ωB97M-V/SMD//B3LYP-D4 run on the first transition state in the aqueous cleavage of the Si-N bond of Si(NH2)(OH)2-N(SiH3)2 (a cluster model of silicon nitride) by F⁻ with NH4⁺, 3 further explicit waters, etchant at 1 mol/L, its parts already together, associative path; at this point: Si-F forms and H transfer finished: Si(central)–N(leaving) Wiberg index = 0.68, charge of the central Si in Knizia's intrinsic atomic orbital scheme = 1.80 e, q_IAO(leaving N) = -1.34 e, forming-bond Si–F Wiberg index = 0.20
LAK + defect scattering theory run on calcium monosilicide in Cmcm, defect pair of oxygen at an interstitial site and a calcium monovacancy (O_i–V_Ca) (remark: not checked against measurements; only metastable, as the same atoms are lower as a pair) finished: isotropic average of the dilute-limit defect resistivity per at.% = 70.4 μΩ cm per at.%